formula & space group & functional & result \\
\hline
CaAu$_{2}$SnS$_{4}$ & I222, #23 & r2SCAN + SOC & SOC-induced valence-band spin splitting 9 meV; valence-band spin-splitting constant 0.13 eV Å; spin-splitting energy ΔE (CB) 5 meV; spin-splitting parameter α of the conduction band 0.26 eV Å \\
Ti$_{5}$NbIn$_{2}$ & I4/mmm, #139 & r2SCAN meta-GGA & bulk resistivity times mean free path along the axis where the product is largest 70.5 ×10⁻¹⁶ Ω m² \\